- gaseous Sc(NH2)3, name: triamidoscandium: ωB97M-V without VV10//ωB97X-D3(BJ) dipole moment 0.00 D
- reaction intermediate for cleavage of the Sc–O bond in ScF2(H2O)-OSc(OH)2(H2O) (Sc2O3 cluster model) by HF in aqueous solution, 3 further explicit waters, etchant at 1 mol/L, a path on which the metal first binds the new group; at this point: with the bond whole and a new group other than water on the metal: ωB97M-V/SMD//B3LYP-D4 Sc-O Wiberg bond order (bond to the leaving group) 0.46, intrinsic atomic orbital charge on the central Sc 1.43 e, intrinsic atomic orbital charge on the leaving O -0.84 e
- surface-bound SiOCH3 on (210)-oriented HfSi (silicon termination, axial lengths b < c < a): rev-vdW-DF2 (remark: this method missed its lab check) formation energy (against CH4(g), H2O(g), SiH4(g) and H2(g)) -0.21 eV
- acac adsorbed on Ru(10-15), acac: acetylacetonate: RPBE//rev-vdW-DF2 (remark: the same calculation in rev-vdW-DF2 missed its lab check) formation energy (against CH4(g), H2O(g) and H2(g)) 5.17 eV